Simulation summary

AgHfPt6 (space group P4/mmm, no. 123) / r²SCAN (remark: +0.43 eV on another face) / r²SCAN adsorption energy difference ΔE_H − ΔE_OH: -0.46 eV